Simulation summary

Compound; Case; Method; Remark; Result
bare α-Al2O3(0001); "surface Al atom (bonded to 3 O, and to I of the adsorbate; 0.5 Å above the adsorbate-free surface's top heavy atom) beside reacted HI (split into I (on Al) and H (on O)), coverage 0.73 per nm²"; r2SCAN ΔSCF on r2SCAN+rVV10 geometries; "its lab check passed, but had no case like this; its calibration, in a metal, may not carry over; other products may be lower"; EB(Al 2p3/2) (adsorbate-free surface E_vac = 0, calibrated to one experimental line) 78.61 eV
bare RuAl(110); Al atom (bonded to 3 C, and to 2 Ru and Al of the surface) of intact adsorbed AlEt3, coverage 1.00 per nm²; PBEsol ΔSCF on r2SCAN+rVV10 geometries; "its lab check passed, but had no case like this; its calibration, in a metal, may not carry over"; Al 2p3/2 core-level binding energy (CLBE, Fermi-level reference, aligned to one measured peak) 72.26 eV
(0001)-oriented AlN with three-quarters of a monolayer of fluorine atoms, referenced to the topmost aluminum layer; "Al atom (in C2H6Al; bonded to 2 C, and to 2 F of the surface) of reacted AlMe2Cl (split into C2H6Al (on Al and F) and Cl (on Al)), coverage 1.00 per nm²"; HSE06 ΔSCF on r2SCAN+rVV10 geometries; "its lab check passed, but had no case like this; the slab has an unscreened polarization field; the slab's own field lowers the top's lines by roughly 0.55 eV against the substrate's; its calibration, in a metal, may not carry over; other products may be lower"; EB(Al 2p3/2) (adsorbate-free surface E_vac = 0, calibrated to one experimental line) 81.52 eV
clean Al(111); "surface Al atom (bonded to 9 Al, and to O of the adsorbate; level with the adsorbate-free surface's top heavy atom; one of 3 alike) beside intact adsorbed OH, coverage 0.91 per nm²"; PBEsol ΔSCF on r2SCAN+rVV10 geometries; its lab check passed, but had no case like this; "Al 2p3/2 core-level binding energy (CLBE, Fermi-level reference, aligned to one measured peak) 73.16 eV; binding energy offset of the aluminum 2p3/2 photoemission peak from the substrate's own peak 0.52 eV"
clean NiAl(110); "surface Al atom (bonded to 6 Ni and 2 Al, and to Cl of the adsorbate; 0.2 Å above the adsorbate-free surface's top heavy atom; one of 2 alike) beside intact adsorbed AlCl3, coverage 1.08 per nm²"; PBEsol ΔSCF on r2SCAN+rVV10 geometries; "its lab check passed, but had no case like this; its calibration, in a metal, may not carry over"; Al 2p3/2 core-level binding energy (CLBE, Fermi-level reference, aligned to one measured peak) 72.91 eV
α-cristobalite SiO₂(101) slab with single (Q3) silanols at a coverage of 4.9 nm⁻²; "Al atom (in C4H10Al; bonded to 2 C, and to 2 O of the surface) of the adsorbed product of the step O-H* + AlEt3 → O-AlEt2* + C2H6, coverage 0.61 per nm²"; r2SCAN ΔSCF on r2SCAN+rVV10 geometries; "its lab check passed, but had no case like this; its calibration, in a metal, may not carry over; the product may have lower forms"; EB(Al 2p3/2) (adsorbate-free surface E_vac = 0, calibrated to one experimental line) 78.65 eV
pristine CoSi₂(111) terminated by a complete Si–Co–Si triple layer; "Al atom (in CH3AlCl; bonded to C and Cl, and to Co and 2 Si of the surface) of reacted AlMe2Cl (split into CH3AlCl (on Co and Si) and CH3 (on Si)), coverage 0.91 per nm²"; RPBE ΔSCF on r2SCAN+rVV10 geometries; "its lab check passed, but had no case like this; its calibration, in a metal, may not carry over; other products may be lower"; Al 2p3/2 core-level binding energy (CLBE, Fermi-level reference, aligned to one measured peak) 73.18 eV
a-InGaZnO₄ functionalized with OH at 6.9 groups/nm²; "Al atom (in AlClHO; bonded to O and Cl, and to 2 O of the surface) of the adsorbed product of the step O-AlMeCl* + H2O → O-AlCl(OH)* + CH4 (earlier: AlMe2Cl monomer binds at O-H and loses Me as CH4), coverage 0.86 per nm²"; PBEsol ΔSCF on r2SCAN+rVV10 geometries; "its lab check passed, but had no case like this; one small patch, and a learned potential made the glass; the surface is metastable, as it has a lower form; its calibration, in a metal, may not carry over; the product may have lower forms"; EB(Al 2p3/2) (adsorbate-free surface E_vac = 0, calibrated to one experimental line) 79.01 eV